Computed values

With ωB97M-V//r²SCAN+rVV10, we obtain for SiH2Cl2 adsorbed on GaN(0001), with H on three in four of the top Ga atoms (coverage 0.95 per nm², reacted: split into SiH2Cl (on Ga and H) and Cl (on Ga), 1 Si-Cl bond opened) (remark: not checked against measurements; the slab has an unscreened polarization field; other products may be lower) a reactive adsorption energy from the gas (negative if exothermic) of -1.32 eV.